r2SCAN on r2SCAN+rVV10 geometries predicts that a C atom (in C12H15HfO; bonded to 3 H and C; one of 2 alike) of the adsorbed product of the step O-Hf(MeCp)2(OMe)* + H2O → O-Hf(MeCp)2(OH)* + MeOH (earlier: Hf(MeCp)2Me(OMe) binds at O-H and loses Me as CH4) on SiO2(101) (α-cristobalite, single SiOH: 4.9 nm⁻²) (coverage 0.61 per nm²) (remark: the product may have lower forms) has a Bader charge of C (ground state) of 0.05 e, a Bader charge of C (with the core hole, counting its charge) of -1.12 e, an adsorbate's gain of Bader electrons with the core hole (which overstates the charge transfer) of 0.07 and a range of the initial-state C 1s shifts over the like atoms (highest less lowest) of 0.35 eV.